SnS on PdS2 | r²SCAN+rVV10 | binding energy Eb 18.4 meV/Å² | separation between the two sheets 3.14 Å | interface dipole barrier -0.0993 eV
Zn0.5625Mg0.4375S0.6875Se0.3125/Ge0.875Sn0.125 on In0.5Al0.5P(110) | HSE06 with spin–orbit coupling (remark: this method failed a lab check: barrier for electrons) | barrier height for electrons going from Zn0.5625Mg0.4375S0.6875Se0.3125 to Ge0.875Sn0.125 -0.282 eV
K3OI(110) (Pm-3m) on top of MoTe2(0001) (P63/mmc) | r²SCAN+rVV10 | ideal work of separation 0.311 J/m^2 | smallest cross-interface atomic separation 3.39 Å | potential step due to the interface dipole -2.47 eV
Ga2Se3(010) (Cc) on top of Si(111) (Fd-3m), fit 4 | r²SCAN+rVV10 | smallest cross-interface atomic separation 2.24 Å
P-3m1 SnS2(0001) on I4/mmm Na4OI2(001) | r²SCAN+rVV10 | ideal work of separation 0.196 J/m^2 | smallest cross-interface atomic separation 3.63 Å | potential step due to the interface dipole 0.818 eV
P-4m2 AlInP2(100) [zincblende (110)] on Fm-3m Na2Se(110) | r²SCAN+rVV10 | ideal work of separation 0.645 J/m^2 | smallest cross-interface atomic separation 2.46 Å | potential step due to the interface dipole 1.79 eV
TaSi2(10-10) (P6422) on top of Hf5Te4(100) (I4/m) | r²SCAN+rVV10 | ideal work of separation 1.47 J/m^2 | smallest cross-interface atomic separation 2.61 Å | V_CPD 0.393 eV
RhTa deposited on a-HfO2 | r²SCAN with HSE06 band edges (remark: a learned potential made the glass; doubtful) | p-SBH 3.91 eV
1L-MoSi2N4/Bi(0001) interface | r²SCAN+rVV10 | unrelaxed W_sep 0.249 J/m^2 | sheet-to-surface distance 3.55 Å | contact work function 3.91 eV | vacuum level shift on adding the 2D layer -0.218 eV
ZrS(001) (P4/nmm) on top of LiCl(100) (Fm-3m) | r²SCAN+rVV10 (remark: this method failed a lab check: work of separation) | ideal work of separation 0.704 J/m^2
GeO2(100) (P42/mnm) on top of Ba3In2O6(001) (I4/mmm) | r²SCAN+rVV10 | ideal work of separation 0.554 J/m^2 | smallest cross-interface atomic separation 2.76 Å | potential step due to the interface dipole 0.921 eV
Pnnm InS(101) on P63/mmc MoTe2(0001) | r²SCAN+rVV10 | ideal work of separation 0.404 J/m^2 | smallest cross-interface atomic separation 3.37 Å | potential step due to the interface dipole 0.309 eV
Ni3N(0001) (P6322) on top of CoB(110) (Pnma) | r²SCAN+rVV10 | ideal work of separation 4.49 J/m^2 | smallest cross-interface atomic separation 1.89 Å | V_CPD -0.0867 eV
W(110)/Ga2O3(0001) (corundum type) | r²SCAN+rVV10 (remark: this method failed a lab check: a work of adhesion's change between two substrates) | ideal work of separation 1.69 J/m^2 | work of adhesion (capped at twice the metal surface energy) 1.69 J/m^2 | Young's contact angle 125 °
CuAl(001) (C2/m) on top of NaInS2(10-14) (R-3m) | r²SCAN+rVV10 (remark: this method failed a lab check: work of separation) | ideal work of separation 1.13 J/m^2
Pd(111) (Fm-3m) on top of Al2O3(0001) (R-3c) | r²SCAN+rVV10 (remark: this method failed a lab check: work of separation) | ideal work of separation 1.62 J/m^2
Ni2Si on InP(110) | r2SCAN | specific interface energy γi 1.31 J/m^2
Sc3Si5 on GaP(110) | r2SCAN | specific interface energy γi 0.225 J/m^2
PtSeS on HgI2 | HSE06 with r²SCAN's spin-orbit shift | calculated bandgap of HgI2 2.56 eV | calculated bandgap of PtSeS 2.11 eV
Au(111) (Fm-3m) deposited on CaAl4O7(11-1) (C2/c) | r²SCAN+rVV10 with HSE06 band edges (remark: this method failed a lab check: a barrier's change between two metals on one substrate) | n-SBH 3.61 eV | p-SBH 2.27 eV
TbHg(100) (Pm-3m) on top of Ni2In3(0001) (P-3m1), fit 4 | r²SCAN+rVV10 | ideal work of separation 2.64 J/m^2 | smallest cross-interface atomic separation 2.91 Å | V_CPD -0.986 eV
film of NaScO2(0001) (R-3m) on SnS2(0001) (P-3m1) | r²SCAN+rVV10 with HSE06 band edges | barrier height for holes going from NaScO2 to SnS2 1.20 eV | barrier height for electrons going from SnS2 to NaScO2 4.71 eV
CdSe(110) (F-43m) on top of Lu2O3(110) (Ia-3) | r²SCAN+rVV10 | ideal work of separation 0.715 J/m^2 | smallest cross-interface atomic separation 2.21 Å | potential step due to the interface dipole 1.80 eV
Pnma NiSi(011) on Fm-3m Cu(100), fit 4 | r²SCAN+rVV10 | ideal work of separation 3.11 J/m^2 | smallest cross-interface atomic separation 2.21 Å | V_CPD 0.218 eV